rVV10 gives BiSb3S2Se4 (space group Pm) a K_0 of 33 GPa. rVV10 predicts that CdAt2 (space group R-3m) (remark: without LO-TO splitting) has a highest optical phonon frequency at Γ of 126 1/cm. PBEsol gives a selenium substitutional on nitrogen (next to 3 Nb and 3 Ta) in Ta2Nb3CN4 (space group P-6m2) (substitution level 1/16) a substitutional energy of 4.09 eV. PBEsol predicts that a phosphorus substitutional on silicon in Li4Mg2SiGe (space group Cmm2) (substitution level 1/4) (remark: doubtful: the moment doesn't fit the electron count, so bands are partly filled on this k-mesh) has a computed E_LUMO − E_HOMO of 0.000 eV. PBEsol predicts that MgCdZnTe3 (space group Imm2) (remark: without LO-TO splitting) has a highest optical phonon frequency at Γ of 274 1/cm. r2SCAN predicts that a manganese substitutional on iridium in CrIr3 (space group Pm-3m) (substitution level 1/24) has an a-axis lattice constant of 3.806 angstrom, a mean dopant-site bond length (CN = 12) of 2.699 angstrom and a change in cell volume per atom of -0.003 %. PBEsol predicts that neutral nitrogen in an interstitial position in SrMg6Al2 (space group P4/mmm) (pure-element reservoirs, 72-atom supercell) has an E_form of -1.06 eV. PET-OMat-S (machine-learned potential) gives Ti6CoRu7Al2 (space group C2) a polycrystalline shear modulus in the Voigt-Reuss-Hill approximation of 102.1 GPa, an aggregate Young's modulus Y (VRH) of 261.5 GPa, a highest zone-center phonon frequency of the computed cell of 388.5 1/cm, a mixing enthalpy with respect to I4/mmm Ti3Ru4Al and I4/mmm Ti3Co4Al of -5.798 meV/atom, a polycrystalline Poisson's ratio ν (Hill average) of 0.280 and a longitudinal wave velocity of the polycrystalline aggregate of 6.421 km/s. LDA gives a selenium substitutional on iodine in NaICl2 (space group P6_3/mmc) (substitution level 1/8) a total magnetization of the cell of 1.001 μ_B and a max. atomic spin moment m_s of 0.459 μ_B. r2SCAN predicts that a neutral Ni vacancy in MnNi2Zn (space group P4/mmm) (32-atom cell, from the pure elements) has an E_form of 1.39 eV. HSE06 predicts that Ga2BN2P (space group Imm2) has an a-axis lattice constant of 3.199 angstrom, a cell length b of 9.281 angstrom, a c-axis lattice parameter of 4.672 angstrom, a volumetric mass density of 5.009 g cm⁻³, an average nearest-neighbor distance of 1.784 angstrom and a shortest nearest-neighbor distance of 1.585 angstrom. r2SCAN predicts that Rh2Ge (space group Pnma) has a computed bandgap of 0.00 eV. PET-OMat-S (machine-learned potential) gives a zinc substitutional on gallium (5-fold site) in CaNiGa6 (space group P4/mmm) (substitution level 1/24) a substitutional energy of 0.07 eV. PBEsol predicts that Hf2NiCu3Al2 (space group P3m1) has a K_0 of 152 GPa. HSE06 gives a (100) surface slab of VCo4Ga3 (around 8 Å thick, {110} surface in the parent cubic setting, substitutional Ru on the outermost Co sites) a computed bandgap of 0.00 eV. r2SCAN gives Ti4NbCN4(1 1 0) (space group I4/mmm) (8.5 Å thin film) a γ_surf of 1.46 J m-2.